1. bare TiN(100), surface Ti atom (bonded to 5 N, and to 2 C of the adsorbate; 0.3 Å above the adsorbate-free surface's top heavy atom) beside intact adsorbed tricarbonyl(2,3-dimethylbutadiene)ruthenium, coverage 0.86 per nm²: r2SCAN+rVV10 shortest Ti–N bond length 2.17 Å, maximum bond distance r_max(Ti–N) 2.41 Å, closest Ti–C contact distance to the adsorbate 2.29 Å, max. Ti-C bond length (substrate-adsorbate) 2.30 Å